formula; case; functional; remark; IAO atomic charge of silicon in the electronic ground state [e]
SiO2/4H-SiC(1-100) stack; "Si atom (bonded to 4 O at 1.57 to 1.71 Å; 3.2 Å from the defect's centre; 2.0 Å into the amorphous SiO2 from the interface) at a Si dangling bond (backed by three C) (charge +1; 0.6 Å into the 4H-SiC from the interface) in a stack"; DFT-HSE06; one small model of the interface; 1.80